{"formula": "Ga₄B₃N₇", "sg": "#160", "xc": "PET-OMAD-S (machine-learned potential)", "bulk modulus B [GPa]": 232}
{"formula": "SeOF₂", "sg": "#11", "xc": "r2SCAN+D3(BJ)", "bulk modulus B [GPa]": 15}
{"formula": "Sn₃AuNi₃", "sg": "#8", "xc": "MACE-MPA-0 (machine-learned potential)", "bulk modulus B [GPa]": 98}
{"formula": "Ta₂MgS₄", "sg": "#44", "xc": "SevenNet-0 (machine-learned potential)", "bulk modulus B [GPa]": 96}
{"formula": "MoO2", "sg": "R3m", "xc": "MACE-MPA-0+D3(BJ) (machine-learned potential)", "bulk modulus B [GPa]": 43}
{"formula": "MgCaLi₂I₆", "sg": "#146", "xc": "GGA-PBEsol", "bulk modulus B [GPa]": 22}
{"formula": "WTi₂Zr", "sg": "#123", "xc": "EAM (force field)", "bulk modulus B [GPa]": 156}
{"formula": "Zn₂Hg₃Se₅", "sg": "#160", "xc": "Stillinger-Weber (force field)", "bulk modulus B [GPa]": 58}
{"formula": "CdPbSe₂", "sg": "#123", "xc": "PET-OMat-S (machine-learned potential)", "bulk modulus B [GPa]": 48}
{"formula": "Zn₂IrY₃", "sg": "#123", "xc": "MACE-MPA-0 (machine-learned potential)", "bulk modulus B [GPa]": 75}
{"formula": "V5CdC2", "sg": "Immm", "xc": "PET-OMat-S (machine-learned potential)", "bulk modulus B [GPa]": 180}
{"formula": "Ni", "sg": "R-3m", "xc": "r²SCAN", "bulk modulus B [GPa]": 215, "experimental value": "Ni (phase not stated): bulk modulus 183.6 GPa (single crystal, 300 K, cubic, derived from single-crystal elastic constants)"}
{"formula": "AlCo₃Pt", "sg": "#44", "xc": "EAM (force field)", "remark": "doubtful: it relaxed to a cell whose proportions differ from the given one's by over 8%", "bulk modulus B [GPa]": 164}
{"formula": "HfCdMgO₄", "sg": "#74", "xc": "MACE-MPA-0 (machine-learned potential)", "bulk modulus B [GPa]": 128}
{"formula": "YBaSe₂Cl", "sg": "#123", "xc": "PET-MAD-S 1.6+D3(BJ) (machine-learned potential)", "bulk modulus B [GPa]": 50}
{"formula": "CuMnSc₂C", "sg": "#123", "xc": "GGA-PBEsol", "remark": "not the ground state", "bulk modulus B [GPa]": 112}
{"formula": "Pt₃Mo", "sg": "#59", "xc": "r²SCAN", "bulk modulus B [GPa]": 290}
{"formula": "CdZn3SnO6", "sg": "R3m", "xc": "SevenNet-0 (machine-learned potential)", "bulk modulus B [GPa]": 129}
{"formula": "GaAl4BAs6", "sg": "P3m1", "xc": "r²SCAN", "bulk modulus B [GPa]": 80}
{"formula": "Ru₃WTi₂Si₃", "sg": "#38", "xc": "PET-OMat-S (machine-learned potential)", "bulk modulus B [GPa]": 212}
{"formula": "CuAlCo₅", "sg": "#107", "xc": "EAM (force field)", "remark": "doubtful: it relaxed to a cell whose proportions differ from the given one's by over 8%", "bulk modulus B [GPa]": 122}
{"formula": "WLiRbO₄", "sg": "#173", "case": "lattice fixed to that of RbLiCrO₄", "xc": "GGA-PBEsol", "bulk modulus B [GPa]": 45}
{"formula": "ZnAg2SnS4", "sg": "I222", "xc": "PET-OMAD-S (machine-learned potential)", "remark": "doubtful: it relaxed to a cell whose proportions differ from the given one's by over 8%", "bulk modulus B [GPa]": 28}
{"formula": "Y₄SiPTe₂", "sg": "#74", "xc": "r²SCAN", "bulk modulus B [GPa]": 71}